Simulation summary

crystal	symmetry	system	functional	S (undoped, T = 900 K, τ⁻¹ ∝ DOS) [μV K⁻¹]
Zr2Ni2InBi	I-42d	temperature: 900, bands: hse06	Boltzmann transport with scattering in proportion to the density of states (r²SCAN's bands fitted to HSE06's, with spin-orbit coupling)	-275
BiGeTe3	R-3	temperature: 900, bands: hse06	Boltzmann transport with scattering in proportion to the density of states (r²SCAN's bands fitted to HSE06's, with spin-orbit coupling)	-212
Ir2SnSb4Te	Pnnm	temperature: 900	scattering in proportion to the density of states in r²SCAN with spin-orbit coupling	248
AgGa3Sb2Te2	P-4m2	temperature: 900, bands: hse06	Boltzmann transport with scattering in proportion to the density of states (r²SCAN's bands fitted to HSE06's, with spin-orbit coupling)	-214